DFT results

perovskite SrZrO3 supercell of 8 formula units with 2 Zr replaced by Er and 1 O removed, configuration: lowest-energy found, stress: none, space group: Pm, axes: pseudocubic (a ≤ b ≤ c) by PBEsol (remark: not checked against measurements; the cell is polar, so this may be a frozen ferroelectric's response; includes local shifts around the defects) => ionic polarization from formal charges 3.2 μC/cm²